Computed values

| crystal | space group | case | functional | calculated smallest direct gap [eV] |
|---|---|---|---|---|
| tetragonal Sr$_{2}$ZrTiO$_{6}$ | P4/mmm | at 15 GPa | PBE0 | 4.879 |